DFT results

We ran r²SCAN+rVV10 on a freestanding (101)-oriented HfO2 thin film 8 cation layers thick, cut from the ferroelectric orthorhombic Pca2_1 phase (polar axis c, with 2 × (F⁻ added on the positive face and O replaced by F on the negative face) per 36 Å² cell) (remark: not checked against measurements; includes the effect of the field from its faces' net charge; the bare film is only metastable; it may have no barrier to the lower form; only metastable) and found that its energy change ΔE on adding charges to the faces of the bare film by uptake of HF and loss of H2O (per pair, negative when favoured) is -3.069 eV.